Simulation summary

- N$_4$VW$_3$ (space group P3m1, #156): HSE06 net magnetic moment μ 0.13 Bohr magnetons per atom
- In3Al2P3As2 (space group R3m), at 3 GPa: GFN1-xTB (tight binding) (remark: without LO-TO splitting) highest phonon wavenumber at q = 0 (without LO–TO splitting) 426 cm⁻¹